monoclinic MgMn2Cl6 [C2/m, #12], 2D sheet, 2-layer stack / vdW-DF2 (remark: not the ground state) / maximum atom-resolved spin moment: 4.452 μB
(100)-oriented tetragonal CrSnO4 surface [I-4m2, #119], 5.7 Å thick / r2SCAN+rVV10 / maximum atom-resolved spin moment: 2.013 μB
(100)-oriented triclinic Li2TlMnBr6 surface [P-1, #2], 20.8 Å thick / DFT-HSE06 / maximum atom-resolved spin moment: 4.065 μB
K2NiF4 [I4/mmm], (001) surface, 6.5 Å film / DFT-r2SCAN (remark: not the ground state) / maximum atom-resolved spin moment: 1.723 μB
orthorhombic Mg4Sc4CoNi [Cmmm, #65] / DFT-r2SCAN (remark: doubtful) / maximum atom-resolved spin moment: 1.468 μB / energy of mixing ΔE_mix (reference states: Mg2Sc2Co and Mg2Sc2Ni, both in space group I4/mmm): 12.11 meV atom⁻¹
2H-YCuO2 [P63/mmc], Ir substituting for Cu, 12.5% Ir / DFT-PBEsol (remark: doubtful: differences from other cells or methods may come from unequal k-meshes, smearings or other settings) / maximum atom-resolved spin moment: 1.052 μB
rhombohedral MnPdTe2 [R3m, #160] / DFT-HSE06 / maximum atom-resolved spin moment: 4.236 μB
MgCrP2O7 [C2] / r2SCAN+rVV10 / maximum atom-resolved spin moment: 3.372 μB
(110)-oriented tetragonal CoNi3Cu2 surface [P4mm, #99], 5.2 Å thick / GAM / maximum atom-resolved spin moment: 2.019 μB
(010)-oriented monoclinic GdO2 surface [C2/m, #12], 3.9 Å thick / DFT-r2SCAN / maximum atom-resolved spin moment: 6.873 μB
rhombohedral Li2MgCoF6 [R3, #146] / mBEEF / maximum atom-resolved spin moment: 2.740 μB
tetragonal MnFe2Al [I4/mmm, #139] / DFT-PBEsol / maximum atom-resolved spin moment: 2.139 μB
K2MnH6 [Fm-3m], (110) surface, 11.4 Å film / DFT-r2SCAN / maximum atom-resolved spin moment: 2.567 μB
ADP (H6PNO4) [I-42d, #122], substitutional Si impurity at the P site (Si_P), substitution level 1/4 / mBEEF (remark: doubtful: the cell's symmetry or starting geometry may have kept it from a lower structure) / maximum atom-resolved spin moment: 0.217 μB
LiTl2TiCl6, (10-10) film, about 12 Å thick (on the ordered crystal's own axes), with Br for the outermost Cl / DFT-r2SCAN / maximum atom-resolved spin moment: 0.848 μB
trigonal LiCrSe2 [P-3m1, #164] / DFT-HSE06 / maximum atom-resolved spin moment: 3.135 μB
(100)-oriented orthorhombic SrCrMn2F8 surface [Cmmm, #65], 3.5 Å thick / DFT-HSE06 (remark: not the ground state) / maximum atom-resolved spin moment: 4.421 μB
(100)-oriented beta-RbCrCl3 surface, 12.0 Å thick / DFT-PBEsol (remark: not the ground state) / maximum atom-resolved spin moment: 3.481 μB
monoclinic Ni5O8 [C2/m, #12] / r2SCAN+rVV10 (remark: not the ground state) / maximum atom-resolved spin moment: 1.571 μB
orthorhombic SrCuFe2F8 [Cmmm, #65] / DFT-r2SCAN / maximum atom-resolved spin moment: 3.938 μB
(110)-oriented monoclinic Mg2Sc2MnS6 surface [C2/m, #12], 5.2 Å thick / DFT-r2SCAN / maximum atom-resolved spin moment: 4.459 μB
tetragonal TiMnO4 [I-4m2, #119] / DFT-PBEsol / maximum atom-resolved spin moment: 2.407 μB
orthorhombic NiZnGeO4 [Cmcm, #63] / optB88-vdW (remark: not the ground state) / maximum atom-resolved spin moment: 1.595 μB
tetragonal Rb3NiF7 [P4/mbm, #127], substitutional O impurity at the F site (O_F) (6-fold site), substitution level 1/28 / DFT-PBEsol (remark: doubtful: two programs disagree under PBEsol) / maximum atom-resolved spin moment: 1.237 μB